Simulation summary

Hf3ZrS5Te3 (Pm, #6), neutral Hf vacancy (V(Hf)) (4-fold site), 24-atom cell
functional: BEEF-vdW
total spin magnetic moment of the cell: 0.001 Bohr magnetons
highest spin magnetic moment among all atomic sites: 0.000 Bohr magnetons

Si3GeSn2 (P3m1, #156), Pb at the Si position (Pb(Si)) (site 5 of 6), 1 in 18
functional: PBEsol
average DOS within approximately ±0.4 eV of the Fermi level: 0.212 states/eV per atom

ZrNi4Cu (F-43m, #216)
functional: AM05
average DOS within approximately ±0.4 eV of the Fermi level: 0.736 states/eV per atom

Mo2CuAl9 (P312, #149), neutral Cu antisite on the Mo site (Cu(Mo)) (next to 12 Al), 36-atom cell, from the pure elements
functional: PBEsol
formation energy: 1.42 eV

Ca4Cu3AgTe4F4 (I-42m, #121)
functional: SOGGA
m_e*: 0.21 m_e

Ta4Nb3N7 (P-6m2)
functional: PBEsol+DMFT
highest long-lived on-site d-electron moment in the paramagnetic (PM) phase: 0.046 Bohr magnetons
largest instantaneous d-shell magnetic moment: 1.573 Bohr magnetons

(001) Mg4Pt2Ga3 surface (C2/m, #12), 10.9 Å film
functional: HSE06
computed E_g: 0.00 eV

(11-20) ScAgGe surface (P-6m2, #187), 6.5 Å film
functional: r²SCAN
average DOS within approximately ±0.2 eV of the Fermi level: 0.528 states/eV per atom

Al7P3As4 (R3m, #160), neutral P vacancy (V(P)) (site 1 of 3), 56-atom cell
functional: HSE06
remark: doubtful
computed largest spacing between adjacent energy levels near the Fermi level: 0.630 eV
total spin magnetic moment of the cell: 0.500 Bohr magnetons
highest spin magnetic moment among all atomic sites: 0.048 Bohr magnetons

Mn2Cu2N (P4/mmm, #123)
functional: PBEsol+DMFT
highest long-lived on-site d-electron moment in the paramagnetic (PM) phase: 3.774 Bohr magnetons
largest instantaneous d-shell magnetic moment: 3.840 Bohr magnetons

CaCu2Ge (P63/mmc)
functional: HSEsol
average DOS within approximately ±0.2 eV of the Fermi level: 0.274 states/eV per atom

NiSi2, (311) slab, about 15 Å thick
functional: HSE06
average DOS within approximately ±0.2 eV of the Fermi level: 0.155 states/eV per atom

Ba2ZnO3 (C2/c, #15), Fe at the Zn position (Fe(Zn)), 1 in 4
functional: HSE06
energy of substitution: -0.01 eV

(100) RuIn3 surface (P42/mnm, #136), 17.5 Å film
functional: PET-OMat-S (machine-learned potential)
E_surf: 1.31 J m-2

NbBC (P-6m2, #187)
functional: PET-OMAD-S (machine-learned potential)
formation energy from the elements: -0.30 eV/atom

Ge4P7N (R3, #146)
functional: r²SCAN
formation energy from the elements: 0.17 eV/atom